Calculated properties

Within DFT-HSE06, Hf replacing Zr in orthorhombic-I ZrO2 is found to have a (2+/0) thermodynamic transition level above the valence band edge of 0.79 eV and a (2+/0) thermodynamic transition level below the conduction band edge of 4.59 eV.

Mg replacing Al in tetragonal AlSr2BaO4F (I4/mcm) was studied in r2SCAN with HSE06 band edges (remark: further charges may be stable), where its (0/1−) thermodynamic transition level above the valence band edge equals 1.34 eV and its (0/1−) thermodynamic transition level below the conduction band edge equals 4.77 eV.

Within DFT-r2SCAN, Sn on Ga's site next to Sn on Ga's site in wurtzite GaN (P63mc) (remark: at or just beyond a band edge in HSE06) is found to have a (1+/0) thermodynamic transition level above the valence band edge of 2.58 eV.

A vacancy on the N sublattice in monoclinic BaSi7N10 (Pc) (position 2a, x/a = 0.22, y/b = 0.16, z/c = 0.34) was studied in DFT-HSE06 (remark: further charges may be stable), where its (1−/3−) thermodynamic transition level above the valence band edge equals 4.85 eV and its (1−/3−) thermodynamic transition level below the conduction band edge equals 0.42 eV.

Within r2SCAN+rVV10 with HSE06 band edges, In replacing Cd in monoclinic SnCdAg2SeS3 (Cm) is found to have a (1+/0) thermodynamic transition level above the valence band edge of 1.11 eV and a (1+/0) thermodynamic transition level below the conduction band edge of 0.02 eV.

Within DFT-HSE06, the La–Ca complex (La_Al–Ca_Al) in α-Al2O3 is found to have a (0/1−) thermodynamic transition level above the valence band edge of 1.53 eV and a (0/1−) thermodynamic transition level below the conduction band edge of 6.58 eV.

Within DFT-HSE06, K replacing Ba in hexagonal Ba3BO3P (P6_3/mmc) (Wyckoff position 4f (1/3, 2/3, 0.6)) (remark: further charges may be stable) is found to have a (0/1−) thermodynamic transition level above the valence band edge of 0.05 eV and a (0/1−) thermodynamic transition level below the conduction band edge of 2.22 eV.

The F self-interstitial in rhombohedral LiAsF6 (R-3) was studied in DFT-HSE06, where its (1+/0) thermodynamic transition level above the valence band edge equals 1.21 eV, its (1+/0) thermodynamic transition level below the conduction band edge equals 7.17 eV, its (0/1−) thermodynamic transition level above the valence band edge equals 4.82 eV and its (0/1−) thermodynamic transition level below the conduction band edge equals 3.55 eV.

Within DD-RSH-CAM, N on O's site in Ba4PtTi2O10 (Cmce) (site 16g at 0.23 0.11 0.96) is found to have a (1+/0) thermodynamic transition level above the valence band edge of 1.81 eV, a (1+/0) thermodynamic transition level below the conduction band edge of 3.35 eV, a (0/1−) thermodynamic transition level above the valence band edge of 2.80 eV and a (0/1−) thermodynamic transition level below the conduction band edge of 2.36 eV.

Ge on Al's site next to Y on Al's site in wurtzite AlN (P63mc) was studied in DFT-HSE06 (remark: the host may rearrange around Ge_Al–Y_Al(-1)), where its (1+/1−) thermodynamic transition level above the valence band edge equals 4.60 eV and its (1+/1−) thermodynamic transition level below the conduction band edge equals 1.00 eV.

Co replacing In in c-In2O3 (position 8a, x/a = 0, y/b = 0, z/c = 0) was studied in r2SCAN with HSE06 band edges (remark: further charges may be stable), where its (2+/1+) thermodynamic transition level above the valence band edge equals 0.40 eV, its (2+/1+) thermodynamic transition level below the conduction band edge equals 2.20 eV, its (1+/0) thermodynamic transition level above the valence band edge equals 1.48 eV and its (1+/0) thermodynamic transition level below the conduction band edge equals 1.11 eV.

Sb replacing Ge in orthorhombic Ag2GeS3 (Cmc2_1) was studied in r2SCAN with HSE06 band edges, where its (1+/0) thermodynamic transition level above the valence band edge equals 0.63 eV, its (1+/0) thermodynamic transition level below the conduction band edge equals 1.01 eV, its (0/1−) thermodynamic transition level above the valence band edge equals 1.00 eV and its (0/1−) thermodynamic transition level below the conduction band edge equals 0.63 eV.

A N antisite on the Al site in monoclinic Al7GaN8 (Cm) (4b site (0.25, 0.25, 0.5)) was studied in DFT-HSE06, where its (2+/1+) thermodynamic transition level above the valence band edge equals 1.16 eV, its (2+/1+) thermodynamic transition level below the conduction band edge equals 4.07 eV, its (1+/0) thermodynamic transition level above the valence band edge equals 2.25 eV, its (1+/0) thermodynamic transition level below the conduction band edge equals 2.98 eV, its (0/1−) thermodynamic transition level above the valence band edge equals 2.80 eV and its (0/1−) thermodynamic transition level below the conduction band edge equals 2.43 eV.

A vacancy on the O sublattice in rhombohedral Sr7HfB6O18 (R-3) (at (0.01, 0.74, 0.8), Wyckoff 18f) was studied in DD-RSH-CAM, where its (2+/1+) thermodynamic transition level above the valence band edge equals 4.59 eV, its (2+/1+) thermodynamic transition level below the conduction band edge equals 3.69 eV, its (1+/0) thermodynamic transition level above the valence band edge equals 4.99 eV, its (1+/0) thermodynamic transition level below the conduction band edge equals 3.30 eV, its (0/1−) thermodynamic transition level above the valence band edge equals 7.42 eV and its (0/1−) thermodynamic transition level below the conduction band edge equals 0.86 eV.

A Ga antisite on the Ca site in orthorhombic Ga6Ca5O14 (Cmc2_1) (8b site (0.16, 0.4, 0.5)) was studied in DD-RSH-CAM (remark: further charges may be stable), where its (1+/1−) thermodynamic transition level above the valence band edge equals 5.47 eV and its (1+/1−) thermodynamic transition level below the conduction band edge equals 1.33 eV.

Ba replacing Sr in alpha-SrCN2 was studied in DD-RSH-CAM, where its (0/2−) thermodynamic transition level above the valence band edge equals 6.09 eV and its (0/2−) thermodynamic transition level below the conduction band edge equals 0.31 eV.

Within PBE0, the W–Li complex (W_In–Li_Zn) in monoclinic ZnGaInO4 (P2/m) (ordered alloy phase) is found to have a (2+/1+) thermodynamic transition level above the valence band edge of 2.71 eV and a (1+/0) thermodynamic transition level above the valence band edge of 3.35 eV.

The Se self-interstitial in orthorhombic Cd4Te3Se (Pmm2) was studied in r2SCAN+rVV10 with HSE06 band edges, where its (1+/0) thermodynamic transition level above the valence band edge equals 0.03 eV and its (1+/0) thermodynamic transition level below the conduction band edge equals 1.36 eV.

Within DFT-r2SCAN, the H–Si complex (H_i–Si_Y) in cubic Y2O3 is found to have a (2+/0) thermodynamic transition level above the valence band edge of 2.77 eV.

W on Ta's site in LuTaO4 (I41/a) was studied in DD-RSH-CAM, where its (1+/0) thermodynamic transition level above the valence band edge equals 4.39 eV, its (1+/0) thermodynamic transition level below the conduction band edge equals 2.85 eV, its (0/1−) thermodynamic transition level above the valence band edge equals 5.00 eV and its (0/1−) thermodynamic transition level below the conduction band edge equals 2.23 eV.

Within DD-RSH-CAM, Li replacing Mg in hexagonal MgRbF3 (P6_3/mmc) (Wyckoff position 4f (1/3, 2/3, 0.65)) (remark: further charges may be stable) is found to have a (0/1−) thermodynamic transition level above the valence band edge of 4.42 eV and a (0/1−) thermodynamic transition level below the conduction band edge of 9.18 eV.

Within DD-RSH-CAM, H at an interstitial site in P-MoCu2S4 is found to have a (1+/0) thermodynamic transition level above the valence band edge of 0.99 eV and a (1+/0) thermodynamic transition level below the conduction band edge of 1.27 eV.

Within DD-RSH-CAM, Cu on Mg's site in Sr3Mg2Cu2As4 (P-3m1) is found to have a (0/1−) thermodynamic transition level above the valence band edge of 0.02 eV and a (0/1−) thermodynamic transition level below the conduction band edge of 1.12 eV.

In replacing Sn in monoclinic Nb2SnO6 (C2/c) was studied in DFT-HSE06, where its (1+/0) thermodynamic transition level above the valence band edge equals 1.03 eV, its (1+/0) thermodynamic transition level below the conduction band edge equals 1.47 eV, its (0/1−) thermodynamic transition level above the valence band edge equals 1.33 eV and its (0/1−) thermodynamic transition level below the conduction band edge equals 1.17 eV.

Cl vacancy in Ca2VO4Cl (Pbcm) was studied in DFT-HSE06 (remark: further charges may be stable), where its (1+/0) thermodynamic transition level above the valence band edge equals 3.66 eV and its (1+/0) thermodynamic transition level below the conduction band edge equals 1.27 eV.

S vacancy in SrCuSF (P4/nmm) was studied in DFT-HSE06, where its (1−/2−) thermodynamic transition level above the valence band edge equals 2.84 eV and its (1−/2−) thermodynamic transition level below the conduction band edge equals 0.03 eV.

Se on P's site in FeSi4P4 (P1) (site 1a at 0.16 0.01 0.31) was studied in r2SCAN with HSE06 band edges, where its (1+/0) thermodynamic transition level above the valence band edge equals 1.83 eV and its (1+/0) thermodynamic transition level below the conduction band edge equals 0.04 eV.

Within r2SCAN+rVV10 with HSE06 band edges, N replacing Te in orthorhombic ZnMgLa2Te5 (Cmc2_1) (position 4a, x/a = 0, y/b = 0.29, z/c = 0.02) (remark: further charges may be stable) is found to have a (1+/1−) thermodynamic transition level above the valence band edge of 0.07 eV and a (1+/1−) thermodynamic transition level below the conduction band edge of 1.31 eV.

The vacancy–Na complex (V_Mg–Na_Mg) in rock-salt MgO was studied in PBE0, where its (1+/0) thermodynamic transition level above the valence band edge equals 0.68 eV, its (0/1−) thermodynamic transition level above the valence band edge equals 1.03 eV, its (1−/2−) thermodynamic transition level above the valence band edge equals 1.73 eV and its (2−/3−) thermodynamic transition level above the valence band edge equals 2.14 eV.

Within DFT-HSE06, Cu at an interstitial site in β-AlF3 is found to have a (2+/1+) thermodynamic transition level above the valence band edge of 2.08 eV, a (2+/1+) thermodynamic transition level below the conduction band edge of 8.17 eV, a (1+/0) thermodynamic transition level above the valence band edge of 7.06 eV, a (1+/0) thermodynamic transition level below the conduction band edge of 3.20 eV, a (0/1−) thermodynamic transition level above the valence band edge of 9.40 eV and a (0/1−) thermodynamic transition level below the conduction band edge of 0.86 eV.

Sc on Hf's site in HfZrO4 (Pc) (an ordered alloy) was studied in DFT-HSE06 (remark: the host may rearrange around Sc_Hf(+1)), where its (1+/0) thermodynamic transition level above the valence band edge equals 0.50 eV and its (1+/0) thermodynamic transition level below the conduction band edge equals 5.09 eV.

Within DFT-HSE06, Mn replacing Ca in rhombohedral Ca8AsP3I4 (R-3m) (18h site at (0.16, 0.84, 0.6)) is found to have a (1+/0) thermodynamic transition level above the valence band edge of 0.09 eV and a (1+/0) thermodynamic transition level below the conduction band edge of 2.18 eV.